{"formula": "the aqueous oxidation of the Si-H bond of SiH(OH)2-H by H2O2", "case": "3 further explicit waters, etchant at 1 mol/L, one-step oxidation", "xc": "ωB97M-V/C-PCM//B3LYP-D4", "remark": "this method missed its lab check; the change with temperature is unreliable", "log10 of the Eyring rate per bond in s⁻¹ (80 °C, 1 mol/L of etchant)": -7.3}